Task: estimate the rev-vdW-DF2 result for MoF₅(a) → MoF₄(a) + F(a) on the Mo(110) facet (remark: it probably has a faster way to split).
Answer: transition-state Mo–F bond length for the bond being broken 2.15 Å, abs(ν_imag) at the TS, rigid slab 45 cm⁻¹, total net Bader charge of the adsorbed species in the TS geometry -1.59 e and zero-point energy contribution to the forward activation barrier -0.01 eV